Calculated properties

formula  symmetry  method  mean first-shell distance ⟨R⟩ for the Sn site [Å]
ordered Sn1.5Ge0.5C  Cm, no. 8  r²SCAN  2.253